DFT results

r2SCAN predicts that an In atom (bonded to 5 O at 2.07 to 2.29 Å) in amorphous In-Zn mixed oxide with a molar In-to-Zn ratio of 1:1 (quenched, defect-free, sample ID 1) (remark: such values missed their lab check, which had only other elements; a learned potential made the glass) has a ¹¹⁵In NMR quadrupolar coupling parameter C_Q of -229 MHz and an asymmetry parameter η of the electric field gradient tensor of 0.31. r2SCAN+rVV10//rev-vdW-DF2 gives SiH₃Cl* dissociation to SiH₂Cl* + H* over Ti-precovered (17.6 nm⁻²), Si-terminated C54-TiSi₂(111) (A = 1.36 nm²) (remark: the same calculation in rev-vdW-DF2 missed its lab check on clean surfaces' barriers; the program warned about an electronic state; an adsorbed state may be short-lived; the path may rise further; only an estimate, as no saddle converged; a reactant or product has no intact minimum; further bonds break past the saddle) a reverse reaction barrier with respect to separately adsorbed products of 3.20 eV. ωB97M-V//r2SCAN+rVV10 predicts that the reaction Hf(hfac)2* + 2 F* → Hf vacancy + HfF2(hfac)2(g) at a top Hf atom (originally bonded to 6 F) on glassy HfF₄ (cell area 1.39 nm²) (remark: not checked against measurements; a state may be metastable; one site of one small amorphous model) has an etch product desorption energy of 3.54 eV. optB88-vdW//rev-vdW-DF2 gives the reaction Al(EtCp)* → Al* + (EtCp)* on Al/Co-terminated CoAl(110) (remark: this method puts whole depositions too far uphill) a reaction energy with each species adsorbed separately of 0.52 eV. PBEsol (partly with r2SCAN force constants) + T-matrix and Boltzmann transport gives the N_Ge defect in zinc-blende Ge₀.₅Si₀.₅ (F4̄3m) (host modeled as ordered, neutral charge state, 2S = 1, N in a relaxed off-center position, 1E20 defects/cc) (remark: the same calculation in r2SCAN missed its lab check; leaves out scattering by the defect's spin or reorientation; from a small supercell, whose images affect the defect strongly; the real, disordered material conducts heat much less well) a κ_L at 200 K of 53.6 W/(m·K), a κ_L at 400 K of 31.4 W/(m·K) and a κ_L at 600 K of 23.5 W/(m·K). ωB97M-V//ωB97X-D3(BJ) predicts that gaseous AlMe2(CH2Ph) (name: (benzyl)dimethylaluminium) has an energy change of the cation on relaxation from the neutral geometry of -0.56 eV. ωB97M-V without VV10//ωB97X-D3(BJ) gives gaseous Pt(PF3)3 (name: tris(trifluorophosphine)platinum) (remark: not checked against measurements) a static electronic polarizability (α_xx + α_yy + α_zz)/3 of 16.1 Å³. CCSD(T)//ωB97X-D3(BJ) gives the gas-phase dissociative ionization e⁻ + SiH3(iBu) → SiH2(iBu) + H⁺ + 2 e⁻ (remark: not checked against measurements) a minimum energy thermochemically required for the reaction at 0 K of 17.52 eV. r2SCAN+rVV10 predicts that the reaction C (adatom) + Si (top layer) → C (top layer) + Si (adatom) (incorporation of an adatom) on clean Si(001)-2×1 at an in-plane strain of −1.5% (surface supercell of 2.29 nm²) (remark: not checked against measurements) has an energy of incorporation, negative when favorable of -0.71 eV. RPBE gives Si in bcc W at the Σ = 3 symmetric tilt boundary, GB plane (111), rotation axis [11̄0] (0.70 nm² per solute atom) (remark: only its sign in r2SCAN was checked against measurements) a change in Griffith work of interfacial separation per solute atom (Rice-Wang, negative if embrittling), solute at the energetically preferred site on either fracture surface of -0.54 eV. DD-RSH-CAM gives P on Cd's site in wurtzite CdSe (P63mc) (remark: spin-orbit coupling matters here, and is left out) a (3+/+) transition level above the valence band of 0.66 eV, a (3+/+) transition level below the conduction band of 1.44 eV, a (+/0) donor level above the valence band of 1.88 eV and a (+/0) donor level below the conduction band of 0.22 eV. r2SCAN predicts that H migration by the interstitial mechanism in Zr (P63/mmc) (at the highest saddle for diffusion in three dimensions, H next to 3 Zr) has a ħω of H (softer of two modes perpendicular to the path, fixed host) of 184 meV and an energy ħω of the higher of the two H modes transverse to the diffusion path (frozen lattice) of 191 meV. r2SCAN-D4//ωB97X-D3(BJ) gives gaseous InCl(NEt2) (name: chloro(diethylamido)indium) (remark: not checked against measurements) a first vertical ionization energy of 8.07 eV, an electron affinity at the fixed neutral geometry of 1.36 eV, an adiabatic electron affinity (AEA) of 2.34 eV and a negative-ion vertical detachment energy of 2.79 eV. RPBE predicts that the Bᵢ defect in Rh (Fm3̄m) (remark: not checked against measurements) has a formation energy relative to the most stable B site of 0.00 eV. r2SCAN gives an O atom (bonded to 1 In and 2 Ga; 2.50 Å from the defect) at an O vacancy holding two H (charge +2; as one H on metal and a hydroxyl; the missing O was bonded to 3 In and 1 Ga; nearest metals In at 2.1 Å, In at 2.2 Å, Ga at 2.3 Å, In at 2.4 Å and Ga at 3.4 Å) in amorphous InGaZnO4 (remark: such values missed their lab check; a learned potential made the glass) a C_Q (e²qQ/h) of ¹⁷O of 6.39 MHz and an asymmetry parameter η of the electric field gradient tensor of 0.14. B2GP-PLYP-D3(BJ)//ωB97X-D3(BJ) gives the gas-phase ion-pair formation e⁻ + Rh(Me-amd)(C2H4) → Rh(C2H4)⁺ + Me-amd⁻ + e⁻ (Me-amd: N,N'-dimethylacetamidinato) (remark: not checked against measurements) a minimum energy thermochemically required for the reaction at 0 K of 8.78 eV.